## InZn3Sr2Ge4 in P-4m2, Si_Ge (site 3 of 3), 25% Si
r2SCAN results
lattice parameter a: 4.481 Å
c-axis lattice parameter: 10.61 Å
average distance from the dopant site to its 5 nearest neighbors: 2.633 Å
per-atom volume change ΔV/V0: -1.249 %

## Fe5HfB2 in Immm, Mn_Fe (9-fold site), 1 in 15
optPBE-vdW results
near-Fermi-level density of states (DOS, window half-width ≈ 0.4 eV): 0.691 states/eV per atom
spin polarization near the Fermi level: -13.56 %
M_tot per cell: 27.43 Bohr magnetons
maximum local spin moment: 1.978 Bohr magnetons

## NiNbTa in Fmmm, Mn_Ni, 1 in 12
HSE06 results
near-Fermi-level density of states (DOS, window half-width ≈ 0.4 eV): 0.716 states/eV per atom

## ordered In0.4Al0.6P(100) in C2, 4.4 Å film
HSEsol results
IP: 5.17 eV

## AuBa8N2 in P-1, P_N, 1 in 6
HSE06 results
remark: doubtful: the cells may differ in a second way, such as a distortion that only some of them made, so their differences needn't come from the stated change
substitution energy: -0.89 eV

## InBiSe3(010) in Pnma, 4.1 Å film
r2SCAN results
conduction band minimum below the vacuum level: 4.33 eV

## Sr2SbBr(100) in I41/amd, 9.7 Å film
HISS+SOC results
conduction band minimum below the vacuum level: 2.05 eV

## AlZn3Ca2(10-10) in P63/mmc, 14.5 Å film
HSE06 results
remark: doubtful
near-Fermi-level density of states (DOS, window half-width ≈ 0.2 eV): 0.281 states/eV per atom

## CeRhP in I41md
r2SCAN results
lattice parameter a: 3.989 Å
c-axis lattice parameter: 14.45 Å
crystallographic density Dx: 7.916 g cm⁻³
mean distance to the closest neighbouring atom: 2.584 Å
average distance between Ce and its 12 nearest neighbours: 3.087 Å

## Ag2AsS3 in Cm, Se_S (next to 2 Ag and 2 As), 1 in 15
HSE06 results
remark: doubtful: the cells may differ in a second way, such as a distortion that only some of them made, so their differences needn't come from the stated change
substitution energy: -0.19 eV

## In3NiRh2(10-10) in P-3m1, 7.8 Å film
HSE06 results
remark: doubtful: it includes the strain energy of another functional's geometry
surface energy σ: 1.29 J m⁻²

## HfBaAs2 in R-3m
HISS+SOC results
near-Fermi-level density of states (DOS, window half-width ≈ 0.2 eV): 0.070 states/eV per atom

## AgW6, (110)-cut slab, about 8 Å thick ({521} on the underlying cubic axes), with Re for the outermost W
PBEsol results
E_vac − EF: 4.44 eV

## Ni2Pt3Co4Fe3 in Pm
PBEsol results
near-Fermi-level density of states (DOS, window half-width ≈ 0.4 eV): 1.051 states/eV per atom
spin polarization near the Fermi level: -40.20 %
maximum local spin moment: 2.801 Bohr magnetons

## Ga2Zr2La in I4/mmm
AM05 results
near-Fermi-level density of states (DOS, window half-width ≈ 0.2 eV): 1.213 states/eV per atom

## Cu4Sc3Y in P4/mmm, Zr_Sc (site 3 of 3), 1 in 12
PBEsol results
remark: doubtful: the average over energy may be far from the value at the Fermi level itself, and can even change the other way
near-Fermi-level density of states (DOS, window half-width ≈ 0.4 eV): 0.849 states/eV per atom

## Al2Cu3Ni in P3m1, Pt_Ni (next to 6 Cu and 6 Ni), 16.7% Pt
PBEsol results
remark: doubtful
M_tot per cell: 0.392 Bohr magnetons
maximum local spin moment: 0.165 Bohr magnetons

## ordered Mg0.5Hg0.5Te(11-20) in P3m1, 4.6 Å film
r2SCAN results
IP: 5.84 eV

## ordered Cd0.4Zn0.6S(100) in C2, 17.6 Å film
PBEsol+D3(BJ) results
remark: doubtful: it includes the strain energy of another functional's geometry
surface energy σ: 1.21 J m⁻²

## Cu5Ag(110) in Amm2, 6.7 Å film
AM05 results
remark: doubtful: it includes the strain energy of another functional's geometry
surface energy σ: 1.87 J m⁻²

## Zr2N in I41/amd, (001) surface, 11.9 Å film
vdW-DF results
near-Fermi-level density of states (DOS, window half-width ≈ 0.2 eV): 0.536 states/eV per atom

## Co3Pt2Ni3 in P-4m2
r2SCAN results
near-Fermi-level density of states (DOS, window half-width ≈ 0.4 eV): 0.842 states/eV per atom
spin polarization near the Fermi level: -67.34 %
maximum local spin moment: 2.084 Bohr magnetons

## Bi2Sb2Se3Te3, S_Se (3-fold site) in a sheet, 1 in 6
PBEsol+D3 results
remark: doubtful
conduction band minimum below the vacuum level: 5.07 eV

## Cu2K4AsSb in Amm2, V_K (q = 0) (site 2 of 2), 32-atom cell
PBEsol results
remark: doubtful
M_tot per cell: 0.341 Bohr magnetons
maximum local spin moment: 0.019 Bohr magnetons

## Zn3Si3WO12 in R3, Ga_Si, 1 in 6
EV93 results
M_tot per cell: 1 Bohr magnetons
maximum local spin moment: 0.488 Bohr magnetons

## CoRb5TeO2 in P4/mmm, V_Rb (q = 0) (13-fold site), 36-atom cell
r2SCAN+rVV10 results
theoretical largest gap near EF: 0.759 eV
theoretical energy separation between the highest filled and lowest empty states: 0.000 eV

## Nb2O2F3 in C2/c, Cl_O, 1 in 8
MACE-MPA-0 (machine-learned potential) results
substitution energy: 3.41 eV

## SnRhRuY in F-43m
PBEsol results
Poisson's ratio (Voigt–Reuss–Hill average): 0.290
aggregate compressional wave velocity VP: 5.225 km/s
S-wave velocity of the polycrystalline material: 2.841 km/s
Debye temperature derived from elastic moduli: 364.1 K
average band velocity magnitude at EF: 4.184 10⁵ m/s

## Au2Y in I4/mmm, Zn_Au, 1 in 18
PBEsol results
near-Fermi-level density of states (DOS, window half-width ≈ 0.4 eV): 0.359 states/eV per atom

## CoRuSrO6 in P312, V_O (q = 0), 27-atom cell
AM05 results
remark: doubtful: the moment doesn't fit the electron count, so bands are partly filled on this k-mesh
M_tot per cell: 2.861 Bohr magnetons
maximum local spin moment: 0.801 Bohr magnetons

## Cr8C5P3 in C2
r2SCAN results
average distance between P and its 9 nearest neighbours: 2.265 Å
average distance between C and its 9 nearest neighbours: 2.232 Å

## WPt3 in P63/mmc, (0001) surface, 9.2 Å film
PBEsol results
near-Fermi-level density of states (DOS, window half-width ≈ 0.2 eV): 0.547 states/eV per atom